When NaCaIrH6 (P4/nmm) is calculated with MS-B86bl, the average electron effective mass is 0.57 m0.

When LiScPb2O6 (P-31m) is calculated with r²SCAN, the average electron effective mass is 0.34 m0.

When IAtCl2 (P-1) is calculated with LDA (remark: doubtful), the average electron effective mass is 0.82 m0.

When tetragonal scheelite BiVO4 is calculated with r²SCAN, the average electron effective mass is 1.12 m0.

When Na2SiSe3 (Cmc21) ((001) biaxial strain, ε = +0.5%) is calculated with HSE, the average electron effective mass is 0.30 m0.

When MgTiIrGa (F-43m) is calculated with r²SCAN (remark: doubtful), the average electron effective mass is 1.30 m0.

When C10H14O4Pt (P-1) ((001) biaxial strain, ε = -2.4%) is calculated with r2SCAN+D3(BJ), the average electron effective mass is 2.28 m0.

We ran r2SCAN+rVV10 on C2H8CdN2O4Te2 (P21/c) (pressure: 8 GPa) and found that its average electron effective mass is 1.16 m0.

We ran r2SCAN+rVV10+SOC on ZrSn2S6 (R-3) and found that its average electron effective mass is 0.52 m0.

We ran HSE on Ca2Ti2SnO8 (C2/m) (+3% uniaxial strain along [001], other dimensions held) (remark: doubtful) and found that its average electron effective mass is 1.96 m0.

When vacancy-ordered double perovskite Rb2SeBr6 (pressure: 8 GPa) is calculated with GGA-PBEsol, the average electron effective mass is 0.20 m0.

We ran HSE03 on BSe (R-3m) (at 1 GPa) and found that its average electron effective mass is 0.33 m0.

When LuSiO (R-3m) (strained +2.25% in shear between [11-20] and [1-100]) is calculated with r2SCAN-L (remark: doubtful), the average electron effective mass is 0.29 m0.

When Sr2CaB2Se6 (C2/m) is calculated with GLLB-SC, the average electron effective mass is 0.93 m0.

We ran HSE on SnZnSe2 (P63mc) and found that its average electron effective mass is 0.38 m0.

We ran GGA-PBEsol on LiIrS2 (P-3m1) (remark: doubtful) and found that its average electron effective mass is 0.42 m0.

We ran MVS on HfO2 (Pmn21) (+1.12% shear strain between [100] and [010]) (remark: doubtful) and found that its average electron effective mass is 1.11 m0.

We ran r2SCAN+D4 on BaP2O4H4 (Ccce) (ε_[001] = +1%, uniaxial) and found that its average electron effective mass is 0.72 m0.

When TlIF6 (R-3m) is calculated with MS2, the average electron effective mass is 1.28 m0.

We ran r²SCAN on epsilon-In2S3 (ε_[11-20] = -1%, uniaxial) and found that its average electron effective mass is 0.10 m0.

We ran r²SCAN on Cs2In3I2Br3 (C2/m) and found that its average electron effective mass is 0.90 m0.

When Mg2CdSn2S5 (R3m) is calculated with WC, the average electron effective mass is 0.78 m0.

We ran rVV10 on Si6H18F2N2Pd (C2/m) and found that its average electron effective mass is 1.43 m0.

When Na2AgTlF6 (R3) (-1% biaxial strain in the (11-20) plane) is calculated with HSE, the average electron effective mass is 0.60 m0.

We ran r²SCAN on In5AlAs6 (Pm) and found that its average electron effective mass is 0.03 m0.

We ran HSE on Ba2AlNbO6 (Fm-3m) ((111) biaxial strain, ε = -1%) (remark: doubtful: the result may have an error that comes from the set-up or the analysis) and found that its average electron effective mass is 0.95 m0.

When high-temperature La2WO6 (-2.25% equibiaxial strain in (001), other strain components zero) is calculated with GGA-PBEsol, the average electron effective mass is 1.49 m0.

When Ga2Al3AsSb4 (Cm) (uniaxial [010] strain of +2%, laterally clamped) is calculated with GGA-PBEsol, the average electron effective mass is 0.04 m0.

When AgBC4PN3 (R3m) (+2.4% uniaxial strain along [11-20]) is calculated with vdW-DF3-opt1 (remark: doubtful), the average electron effective mass is 3.26 m0.

When WMoAs2Br2 (P3m1) ((0001) biaxial strain, ε = +2%) is calculated with rev-vdW-DF2, the average electron effective mass is 0.53 m0.

We ran TASK on Cu2MoSe4 (I-42m) (remark: doubtful) and found that its average electron effective mass is 1.48 m0.

We ran r²SCAN on Sc3B2N5 (I-4m2) and found that its average electron effective mass is 0.68 m0.